First-principles data

r²SCAN + SOC predicts that valence-band holes in orthorhombic YAlTiO5 (yttrium aluminum titanium oxide) (Pbam, orthorhombic) (remark: The holes are so heavy that they may hop rather than move in bands, which the calculation assumes) has a thermoelectric power at 900 K and a carrier density of 1e+18 cm⁻³ of 867 μV K⁻¹, a thermoelectric power at 900 K and a carrier density of 1e+19 cm⁻³ of 669 μV K⁻¹, a thermoelectric power at 900 K and a carrier density of 1e+20 cm⁻³ of 471 μV K⁻¹ and a thermoelectric power at 900 K and a carrier density of 1e+21 cm⁻³ of 274 μV K⁻¹.
r²SCAN+U predicts that rhombohedral Sr3CoScO6 (strontium cobalt scandium oxide) (R-3c, rhombohedral) (at 600 K) has a κph ∥ a of 3.3 W/(m K), a LTC along the b-axis of 3.3 W/(m K) and a lattice thermal conductivity along [001] of 7.2 W/(m K).